DFT results

compound & symmetry & case & observed & theory & remark & result \\
\hline
InGa$_3$As$_2$Sb$_2$ & C2 & Al$_{Ga}$ center (site 2 of 2), substitution level 1/12 & - & HSE06 & - & substitution energy E$_{sub}$ -0.2 eV \\
Na$_2$HgSnSe$_4$(100) & I$\bar{4}$ & thickness t = 10.1 Å & - & r2SCAN & - & CBM depth below vacuum 3.6 eV \\
Ti2V2Si3 & C2/m & - & - & PBEsol & - & V/N 14 Å3/atom \\
SrHfO3 & Pnma & V substituting for Sr, 1 in 8 & - & LDA+U & - & total spin moment per cell 3 Bohr magnetons; largest on-site spin moment 2.677 Bohr magnetons \\
MgMnAu$_2$ & - & film, in (110) orientation,, thickness ~9 Å, Cd replacing the outermost Mg atoms & - & HSE06 & - & density of states within about 0.2 eV of the Fermi energy 0.331 states/eV per atom; largest on-site spin moment 4.575 Bohr magnetons \\
Na$_2$LaTlI$_6$ & R3 & V$_{Na}^{0}$ center (site 2 of 2), 30 atoms per supercell, pure elements as reference & - & PBEsol & - & E$_{form}$ 3.2 eV \\
CaMnSb2 & P4/nmm & (100) surface, 8.6 Å film & - & r2SCAN & not the ground state & density of states within about 0.2 eV of the Fermi energy 0.490 states/eV per atom; electron spin polarization in an energy window around E$_F$ 37.38 %; largest on-site spin moment 3.518 Bohr magnetons \\
PtCoGe & P3m1 & - & - & r2SCAN & doubtful: it relaxed to a cell whose proportions differ from the given one's by over 8%; without LO-TO splitting & maximum zone-center phonon frequency (no LO-TO splitting) 280 1/cm \\
Sn$_2$HfF$_8$ & - & V$_{Sn}^{0}$ center in a sheet, supercell size: 33 atoms & - & PBEsol & - & VBM depth below vacuum 7.3 eV \\
Ni$_2$BiS & Pmma & two-dimensional crystal, 1 layer thick & - & r2SCAN+rVV10 & - & E$_f$ -0.2 eV atom⁻¹ \\
AgAlSnSe$_4$ & I$\bar{4}$ & Te$_{Se}$ center, substitution level 1/20 & undoped AgAlSnSe4 (tetragonal): band gap 1.85 eV & HSE06 & - & computed largest energy gap near the Fermi level 1.996 eV; computed energy separation between the highest filled and lowest empty states 1.996 eV \\
Pt5Cu7 & C2/m & - & - & HSE06 & - & computed E$_{gap}$ 0.0 eV \\
ZnTe(010) & Pmmn & thickness t = 6.6 Å & bulk ZnTe (F-43m): band gap 2.3 eV (300 K) & BEEF-vdW & - & computed E$_{gap}$ 1.6 eV \\
MgRu2Al3 & P4/mmm & Cu substituting for Mg, 1 in 9 & - & HISS & doubtful & density of states within about 0.4 eV of the Fermi energy 0.170 states/eV per atom \\
Y4BiAs2Se & P2/m & - & - & PBEsol & - & density of states within about 0.4 eV of the Fermi energy 0.272 states/eV per atom \\
Cu7GaSi2 & I4/mmm & (100) surface, 7.9 Å film & - & PBEsol & - & vacuum work function 4.7 eV \\